According to TASK, γ-Ge3N4 [Fd-3m, cubic] (+3% uniaxial strain along [111]) has a calculated band gap Eg of 2.72 eV.
According to GW (G₀W₀@r2SCAN), Sc2ZnSnO6 [R3, rhombohedral] (+1% uniaxial strain along [0001]) has a calculated band gap Eg of 5.10 eV.
According to PBE0, BaSn3Te4 [Cmmm, orthorhombic] has a calculated band gap Eg of 1.13 eV.
At the BEEF-vdW level, LaNaOTe [P4/nmm] (on the lattice of LaNaOSe) shows a calculated band gap Eg of 2.39 eV.